Simulation summary

Crystal  Space group  System  Method  Remark  Result
Ca₅Sm₂Rh (0001) surface  #166  -  DFT (r2SCAN)  -  surface energy 0.46 J/m²
GeSiB₇As₇ (010) surface  #25  -  DFT (r2SCAN)  may be polar  surface energy 1.41 J/m²
delafossite CuScO2  R-3m  -  r²SCAN, with a core hole  -  mean O 1s binding energy with a core hole 529.66 eV; range of the O 1s binding energies over the sites 0.00 eV
CoGeTe (001) surface  #14  treated as non-magnetic  r²SCAN+rVV10  -  surface energy 1.15 J/m²
SrGeSi₄  #164  -  DFT (r2SCAN)  -  volume 22.3 Å³ per atom
ZrNb₁₂N  #139  spin-orbit: if heavy  r²SCAN with the coupling to phonons  -  Sommerfeld coefficient γ in r2SCAN, with any correction for spin-orbit coupling 84.88 mJ/(mol K²)
NbCuSi (013) surface  #62  -  DFT (r2SCAN)  -  surface energy 2.24 J/m²
Ru₆Ag₅Zn₂Al₂Ge₃  #123  -  DFT (r2SCAN)  -  density 9.86 g/cm³; energy above competing phases 25 meV/atom; cohesive energy 4.37 eV/atom; states at Fermi level 0.47 per eV per atom